Relaxed structures from a DFT study of interstitial Li at the As core of the 30° Shockley partial in GaAs (F-43m)

They can include metastable forms and reference structures, such as a clean host or a free molecule. Learned potentials proposed many of the starting structures, and made any amorphous part.

The defect in the dipole's cell (As288Ga288Li, charge -2, net moment 1 μB), relaxed in r2SCAN:
577
Lattice="21.4436 -19.6645 0.9696 20.3312 19.6645 -0.8532 0 0 16.0337" pbc="T T T"
As 12.496 9.406 -0.364
Ga 28.732 10.249 -0.282
As 17.193 6.129 -0.188
As 24.156 6.129 -0.153
Ga 19.512 6.94 -0.153
Ga 26.462 6.95 -0.204
As 19.492 9.396 -0.164
As 26.434 9.402 -0.206
Ga 14.829 10.214 -0.236
Ga 21.81 10.213 -0.156
As 14.855 12.676 -0.206
Ga 24.219 3.676 -0.101
As 21.818 12.668 -0.118
Ga 17.187 13.487 -0.13
Ga 24.133 13.491 -0.144
As 24.17 15.945 -0.068
Ga 15.107 0.409 0.049
As 17.248 15.941 -0.042
Ga 19.579 16.775 -0.012
As 12.809 -0.428 0.101
Ga 26.861 -2.858 0.233
Ga 12.943 -2.885 0.268
As 31.643 -3.584 0.393
Li 9.833 -0.919 0.428
Ga 10.687 -6.169 0.472
Ga 31.624 -6.067 0.492
As 10.65 -3.712 0.469
As 8.385 -6.98 0.606
Ga 6.154 -2.894 0.737
Ga 33.999 -2.807 0.862
As 6.294 -0.431 0.902
Ga 4.013 0.418 0.959
As 41.192 -0.427 1.116
Ga 38.915 0.413 1.17
As 4.239 2.876 1.208
As 34.159 -0.365 1.282
Ga 6.598 3.679 1.286
As 6.644 6.143 1.372
Ga 34.49 3.747 1.508
As 34.53 6.188 1.537
Ga 8.988 6.929 1.549
Ga 11.329 10.254 1.613
As 11.408 2.819 1.681
As 32.189 2.997 1.675
As 13.687 6.126 1.719
Ga 29.911 7.006 1.672
As 29.894 9.444 1.696
Ga 13.733 3.663 1.796
Ga 27.679 3.684 1.849
As 27.624 6.14 1.791
Ga 16.013 6.942 1.802
As 16.002 9.401 1.782
As 22.965 9.393 1.845
Ga 18.327 10.214 1.838
Ga 25.275 10.211 1.809
As 25.27 12.659 1.848
As 18.435 2.857 1.901
As 25.383 2.858 1.908
Ga 20.744 3.671 1.914
As 20.682 6.125 1.858
Ga 22.994 6.941 1.852
As 18.344 12.671 1.875
Ga 20.666 13.491 1.896
As 23.222 -0.419 2.043
As 30.041 -0.407 1.952
Ga 18.578 0.405 2.034
Ga 25.52 0.405 2.006
As 20.718 15.946 1.98
Ga 23.04 16.783 1.963
As 16.288 -0.418 2.062
Ga 11.67 0.408 2.134
As 18.727 -16.788 2.212
Ga 21.043 -15.96 2.182
As 21.046 -3.686 2.184
Ga 16.399 -2.871 2.194
Ga 23.356 -2.871 2.187
As 21.109 -13.503 2.255
Ga 16.502 -12.669 2.312
Ga 23.431 -12.685 2.267
As 16.507 -10.22 2.332
As 23.453 -10.228 2.29
Ga 18.815 -9.406 2.289
Ga 25.779 -9.416 2.336
As 18.793 -6.954 2.268
As 25.77 -6.957 2.305
Ga 14.158 -6.15 2.331
Ga 21.104 -6.139 2.254
As 14.108 -3.702 2.27
As 28.052 -3.678 2.281
Ga 30.372 -2.82 2.318
Ga 11.876 -9.42 2.441
Ga 28.095 -6.135 2.375
Ga 32.167 0.657 2.376
As 30.451 -10.256 2.478
As 11.858 -6.978 2.454
As 32.793 -6.933 2.533
Ga 7.243 -6.185 2.642
Ga 9.539 -2.94 2.579
As 7.247 -3.751 2.718
Ga 35.135 -6.149 2.757
As 35.189 -3.691 2.845
Ga 37.546 -2.891 2.941
Ga 7.472 0.406 2.918
As 9.646 -0.57 3.034
As 2.852 -0.416 2.957
Ga 0.564 0.416 3.023
As 37.779 -0.438 3.156
Ga 35.5 0.364 3.251
As 7.768 2.846 3.298
As 35.616 2.853 3.461
Ga 10.151 3.591 3.613
As 10.158 6.079 3.588
Ga 33.379 7.003 3.554
As 12.495 9.407 3.646
Ga 31.084 3.853 3.689
As 31.052 6.267 3.68
Ga 12.488 6.929 3.696
Ga 28.738 10.228 3.727
As 14.942 2.845 3.836
As 28.842 2.865 3.84
As 17.195 6.129 3.821
Ga 26.465 6.951 3.802
As 19.492 9.396 3.844
As 26.434 9.399 3.802
Ga 14.826 10.22 3.774
As 14.849 12.684 3.805
As 21.916 2.853 3.929
Ga 17.252 3.674 3.886
Ga 24.217 3.672 3.906
As 24.16 6.126 3.854
Ga 19.513 6.941 3.855
Ga 21.809 10.214 3.853
As 21.817 12.668 3.89
Ga 17.182 13.49 3.883
Ga 24.131 13.493 3.868
As 24.169 15.946 3.945
As 19.759 -0.416 4.048
Ga 22.053 0.401 4.033
Ga 28.913 0.384 3.976
As 17.238 15.946 3.977
Ga 19.571 16.778 3.999
As 12.89 -0.441 4.116
As 26.63 -0.421 4.052
Ga 15.155 0.395 4.073
As 22.189 -16.785 4.176
Ga 17.579 -15.965 4.234
Ga 24.525 -15.963 4.191
As 17.573 -3.688 4.201
As 24.534 -3.692 4.215
Ga 19.873 -2.868 4.174
Ga 26.849 -2.865 4.25
As 17.643 -13.506 4.299
As 24.59 -13.503 4.27
Ga 19.955 -12.686 4.266
Ga 26.927 -12.694 4.34
As 19.97 -10.229 4.29
Ga 15.349 -9.406 4.344
Ga 22.287 -9.413 4.291
As 15.325 -6.96 4.327
As 22.27 -6.958 4.267
Ga 17.628 -6.138 4.27
Ga 24.589 -6.146 4.294
Ga 12.956 -2.894 4.283
As 13.045 -10.225 4.425
As 26.954 -10.228 4.354
As 29.299 -6.934 4.406
As 31.657 -3.583 4.398
Ga 29.288 -9.411 4.458
Ga 10.719 -6.216 4.504
Ga 31.628 -6.067 4.499
As 10.701 -3.794 4.521
As 8.4 -6.999 4.619
Ga 6.148 -2.878 4.758
Ga 34.037 -2.845 4.855
As 6.278 -0.416 4.902
Ga 32.249 0.653 4.859
Ga 4.009 0.417 4.984
As 41.165 -0.421 5.129
Ga 38.875 0.412 5.203
As 4.235 2.876 5.222
As 34.368 -0.431 5.278
Ga 6.597 3.673 5.3
As 6.644 6.138 5.384
Ga 34.51 3.753 5.481
As 34.537 6.192 5.535
As 32.226 2.977 5.638
Ga 8.989 6.923 5.561
Ga 11.327 10.254 5.623
As 11.393 2.784 5.674
As 13.681 6.111 5.725
Ga 29.905 7.009 5.714
As 29.895 9.442 5.721
Ga 13.716 3.642 5.798
Ga 27.67 3.686 5.827
As 27.619 6.14 5.8
Ga 16.007 6.935 5.808
As 15.999 9.396 5.788
Ga 18.325 10.209 5.845
Ga 25.274 10.208 5.819
As 30.239 -0.35 5.947
As 18.441 2.856 5.909
As 25.376 2.857 5.916
Ga 20.748 3.672 5.923
As 20.684 6.125 5.866
Ga 22.995 6.939 5.858
As 22.964 9.391 5.853
As 18.343 12.664 5.881
As 25.268 12.654 5.856
Ga 20.664 13.488 5.903
Ga 18.611 0.406 6.046
Ga 25.483 0.403 6.041
As 20.714 15.942 5.985
Ga 23.032 16.78 5.97
As 16.335 -0.423 6.075
As 23.197 -0.423 6.064
Ga 11.596 0.338 6.06
As 18.718 -16.788 6.224
Ga 21.038 -15.96 6.193
As 21.042 -3.687 6.193
Ga 16.415 -2.875 6.203
Ga 23.351 -2.873 6.198
As 21.106 -13.503 6.264
Ga 16.507 -12.666 6.316
Ga 23.431 -12.684 6.276
As 16.507 -10.218 6.339
As 23.454 -10.225 6.299
Ga 18.815 -9.404 6.297
Ga 25.782 -9.412 6.347
As 18.791 -6.953 6.277
As 25.777 -6.951 6.314
Ga 14.169 -6.158 6.341
Ga 21.101 -6.139 6.263
As 14.128 -3.71 6.279
As 28.074 -3.659 6.286
Ga 30.4 -2.783 6.317
Ga 28.105 -6.122 6.382
As 30.451 -10.26 6.49
Ga 11.89 -9.461 6.455
As 11.888 -7.036 6.466
As 32.789 -6.933 6.544
Ga 7.24 -6.189 6.643
Ga 9.554 -2.982 6.554
As 7.247 -3.756 6.724
Ga 35.129 -6.148 6.775
As 35.173 -3.689 6.878
Ga 37.524 -2.878 6.959
As 2.832 -0.419 6.96
Ga 0.56 0.419 7.02
Ga 7.404 0.379 6.957
As 9.595 -0.617 7.052
As 37.698 -0.417 7.198
Ga 35.407 0.447 7.333
As 7.765 2.821 7.308
As 35.597 2.905 7.481
Ga 10.156 3.564 7.616
As 10.159 6.06 7.596
Ga 33.382 6.974 7.567
Ga 31.084 3.729 7.676
As 31.072 6.178 7.679
Ga 12.485 6.922 7.7
As 12.493 9.401 7.652
Ga 28.729 10.24 7.735
As 14.94 2.84 7.838
As 28.812 2.885 7.839
As 17.194 6.128 7.827
Ga 26.46 6.944 7.813
As 26.433 9.394 7.811
Ga 14.826 10.212 7.781
As 14.852 12.673 7.81
Ga 28.996 0.441 7.912
As 21.918 2.853 7.94
Ga 17.249 3.672 7.89
Ga 24.219 3.674 7.916
As 24.155 6.126 7.864
Ga 19.512 6.94 7.863
As 19.491 9.395 7.853
Ga 21.807 10.212 7.861
As 21.813 12.666 7.899
Ga 17.184 13.485 7.886
Ga 24.126 13.492 7.874
As 26.696 -0.409 8.031
As 17.243 15.94 7.973
As 24.161 15.943 7.951
Ga 19.572 16.775 8.004
As 12.897 -0.442 8.077
As 19.756 -0.418 8.073
Ga 15.157 0.388 8.055
Ga 22.044 0.401 8.057
As 22.188 -16.784 8.184
Ga 17.578 -15.958 8.248
Ga 24.524 -15.959 8.201
As 17.576 -3.692 8.216
As 24.54 -3.685 8.222
Ga 19.874 -2.87 8.187
As 17.639 -13.5 8.31
As 24.589 -13.501 8.279
Ga 19.953 -12.682 8.276
As 19.97 -10.225 8.299
Ga 22.287 -9.41 8.299
As 15.327 -6.968 8.341
As 22.272 -6.954 8.275
Ga 17.629 -6.142 8.283
Ga 24.592 -6.141 8.301
Ga 12.958 -2.893 8.279
Ga 26.858 -2.858 8.25
Ga 26.928 -12.701 8.352
As 13.048 -10.254 8.445
As 26.954 -10.233 8.364
Ga 15.347 -9.416 8.356
As 29.295 -6.936 8.416
As 31.642 -3.584 8.41
Ga 29.286 -9.412 8.467
Ga 10.734 -6.262 8.487
Ga 31.623 -6.067 8.509
As 10.726 -3.859 8.487
As 8.399 -6.994 8.623
Ga 6.136 -2.868 8.759
Ga 33.999 -2.806 8.878
As 6.215 -0.41 8.952
Ga 3.959 0.417 8.995
As 41.182 -0.426 9.124
Ga 38.908 0.413 9.182
As 4.228 2.873 9.232
As 34.162 -0.364 9.298
Ga 6.602 3.649 9.313
As 6.645 6.122 9.396
Ga 34.49 3.747 9.529
As 34.53 6.188 9.562
Ga 8.988 6.916 9.565
Ga 11.327 10.251 9.629
As 11.415 2.78 9.69
As 32.189 2.997 9.693
As 13.685 6.118 9.73
Ga 29.91 6.999 9.689
As 29.896 9.434 9.712
Ga 13.724 3.652 9.801
As 27.623 6.136 9.808
Ga 16.01 6.938 9.816
As 15.999 9.398 9.798
Ga 25.274 10.21 9.824
As 9.494 -0.623 9.918
As 18.436 2.856 9.916
As 25.382 2.857 9.926
Ga 20.743 3.671 9.93
Ga 27.678 3.681 9.867
As 20.682 6.124 9.875
Ga 22.993 6.94 9.868
As 22.964 9.391 9.861
Ga 18.324 10.211 9.854
As 18.339 12.668 9.892
As 25.269 12.657 9.859
Ga 20.66 13.488 9.912
As 30.042 -0.407 9.969
Ga 25.519 0.404 10.026
As 20.706 15.942 9.996
Ga 23.024 16.779 9.975
As 16.308 -0.422 10.084
As 23.221 -0.419 10.067
Ga 11.695 0.337 10.062
Ga 18.589 0.405 10.061
As 18.723 -16.788 10.229
Ga 21.038 -15.958 10.199
As 21.045 -3.686 10.205
Ga 16.41 -2.873 10.213
Ga 23.355 -2.871 10.206
As 21.107 -13.502 10.271
Ga 16.501 -12.668 10.331
Ga 23.429 -12.684 10.284
As 23.451 -10.226 10.307
Ga 18.814 -9.405 10.308
As 18.792 -6.953 10.29
As 25.769 -6.958 10.323
Ga 21.103 -6.139 10.273
As 14.125 -3.709 10.282
As 28.052 -3.678 10.298
Ga 30.372 -2.82 10.335
As 16.505 -10.219 10.354
Ga 25.778 -9.416 10.354
Ga 14.165 -6.157 10.35
Ga 28.094 -6.135 10.393
Ga 32.169 0.657 10.393
As 30.451 -10.265 10.495
Ga 11.89 -9.461 10.467
As 11.885 -7.035 10.477
As 32.792 -6.935 10.549
Ga 9.563 -2.971 10.467
Ga 7.241 -6.179 10.646
As 7.255 -3.746 10.72
Ga 35.134 -6.151 10.773
As 35.188 -3.692 10.861
Ga 37.544 -2.891 10.959
As 2.797 -0.421 10.976
Ga 7.526 0.346 10.986
Ga 0.527 0.419 11.044
As 37.781 -0.438 11.174
Ga 35.502 0.363 11.269
As 7.793 2.809 11.325
As 35.616 2.851 11.481
Ga 10.167 3.574 11.619
As 10.164 6.067 11.602
Ga 33.38 7.003 11.585
Ga 31.085 3.853 11.708
As 31.052 6.267 11.699
Ga 12.489 6.928 11.706
As 12.495 9.405 11.661
Ga 28.738 10.228 11.737
As 14.935 2.848 11.845
As 17.193 6.127 11.836
Ga 26.464 6.951 11.818
As 26.434 9.399 11.817
Ga 14.826 10.219 11.79
As 14.848 12.683 11.822
As 21.914 2.853 11.946
As 28.842 2.865 11.858
Ga 17.248 3.671 11.899
Ga 24.216 3.671 11.923
As 24.159 6.125 11.871
Ga 19.511 6.939 11.871
As 19.491 9.394 11.86
Ga 21.808 10.212 11.869
As 21.814 12.666 11.905
Ga 17.181 13.489 11.9
Ga 24.127 13.49 11.877
Ga 28.915 0.384 11.994
As 17.236 15.945 11.995
As 24.163 15.942 11.952
Ga 19.568 16.777 12.018
As 12.846 -0.442 12.11
As 19.752 -0.416 12.079
As 26.632 -0.42 12.071
Ga 15.118 0.397 12.058
Ga 22.048 0.401 12.058
As 22.181 -16.784 12.194
Ga 24.519 -15.958 12.207
As 17.571 -3.686 12.228
As 24.534 -3.692 12.234
Ga 19.871 -2.867 12.197
Ga 17.577 -15.965 12.252
As 17.642 -13.507 12.317
As 24.587 -13.5 12.288
Ga 19.954 -12.686 12.284
As 19.97 -10.229 12.309
Ga 22.286 -9.412 12.308
As 22.27 -6.958 12.286
Ga 17.628 -6.137 12.294
Ga 24.589 -6.145 12.311
Ga 12.959 -2.891 12.279
Ga 26.85 -2.865 12.267
Ga 26.927 -12.7 12.356
As 26.954 -10.232 12.37
Ga 15.348 -9.403 12.367
As 15.324 -6.956 12.354
As 29.299 -6.936 12.422
As 31.657 -3.584 12.415
As 13.045 -10.225 12.466
Ga 29.288 -9.413 12.473
Ga 10.716 -6.215 12.476
Ga 31.628 -6.068 12.515
As 10.704 -3.791 12.455
As 8.399 -6.999 12.622
Ga 6.139 -2.88 12.757
Ga 34.037 -2.846 12.872
As 6.229 -0.42 12.939
Ga 32.252 0.652 12.877
Ga 3.971 0.419 12.977
As 41.157 -0.423 13.159
Ga 38.87 0.411 13.227
As 4.234 2.874 13.233
As 34.37 -0.433 13.296
Ga 6.605 3.658 13.305
As 6.645 6.129 13.399
Ga 34.511 3.752 13.502
As 34.538 6.191 13.561
Ga 8.989 6.92 13.569
Ga 11.328 10.252 13.638
As 11.411 2.796 13.701
As 32.227 2.977 13.656
As 13.685 6.122 13.74
Ga 29.906 7.016 13.73
As 29.892 9.451 13.737
Ga 13.725 3.657 13.811
Ga 27.671 3.689 13.845
As 27.62 6.144 13.817
Ga 16.011 6.939 13.824
As 16.001 9.398 13.805
Ga 25.274 10.207 13.833
As 9.434 -0.593 13.906
As 18.434 2.856 13.925
As 25.377 2.858 13.933
Ga 20.743 3.669 13.94
As 20.682 6.123 13.883
Ga 22.993 6.938 13.875
As 22.964 9.39 13.869
Ga 18.327 10.21 13.862
As 18.345 12.666 13.898
As 25.265 12.655 13.866
Ga 20.666 13.488 13.919
As 30.241 -0.35 13.964
As 20.718 15.943 14.001
Ga 23.038 16.78 13.981
As 16.276 -0.417 14.091
As 23.198 -0.422 14.083
Ga 11.631 0.358 14.081
Ga 18.572 0.405 14.066
Ga 25.485 0.405 14.059
As 18.716 -16.789 14.242
Ga 21.035 -15.96 14.21
As 21.042 -3.688 14.213
Ga 16.4 -2.868 14.224
Ga 23.351 -2.873 14.216
As 21.106 -13.503 14.281
Ga 16.507 -12.665 14.335
Ga 23.429 -12.683 14.293
As 23.455 -10.225 14.316
Ga 18.816 -9.405 14.316
As 18.792 -6.954 14.297
As 25.778 -6.95 14.329
Ga 21.102 -6.14 14.282
As 14.108 -3.696 14.296
As 28.076 -3.659 14.303
Ga 30.4 -2.783 14.334
As 16.508 -10.217 14.36
Ga 25.782 -9.411 14.36
Ga 14.157 -6.145 14.361
Ga 28.106 -6.122 14.398
Ga 9.53 -2.954 14.436
As 30.451 -10.263 14.504
Ga 11.877 -9.418 14.482
As 11.858 -6.976 14.489
As 32.789 -6.934 14.561
Ga 7.238 -6.194 14.646
As 7.245 -3.762 14.72
Ga 35.129 -6.149 14.793
As 35.173 -3.689 14.896
Ga 7.478 0.394 14.949
Ga 37.525 -2.879 14.978
As 2.842 -0.42 14.981
Ga 0.566 0.417 15.046
As 37.699 -0.419 15.223
As 7.78 2.833 15.329
Ga 35.407 0.444 15.353
As 35.599 2.901 15.499
Ga 10.162 3.589 15.627
As 10.161 6.077 15.613
Ga 33.377 6.989 15.584
Ga 31.085 3.732 15.693
As 31.072 6.183 15.696
Ga 12.491 6.929 15.717
Ga 28.998 0.443 15.928
As 14.932 2.855 15.858
As 28.813 2.887 15.856
Ga 17.25 3.672 15.91
As 26.699 -0.409 16.046
As 21.917 2.854 15.956
As 19.744 -0.418 16.082
Ga 22.036 0.401 16.069
As 22.19 -16.785 16.199
Ga 24.526 -15.96 16.211
As 17.567 -3.689 16.232
As 24.542 -3.685 16.238
Ga 19.868 -2.869 16.203
Ga 17.579 -15.959 16.266
As 17.642 -13.501 16.327
As 24.59 -13.501 16.295
Ga 19.955 -12.684 16.294
As 19.973 -10.227 16.316
Ga 22.289 -9.41 16.316
As 22.275 -6.955 16.292
Ga 17.624 -6.14 16.299
Ga 24.595 -6.141 16.317
Ga 26.927 -12.695 16.36
As 26.953 -10.229 16.377
Ga 15.344 -9.41 16.372
As 15.32 -6.961 16.356
As 29.296 -6.935 16.432
As 13.039 -10.232 16.462
Ga 29.287 -9.411 16.48
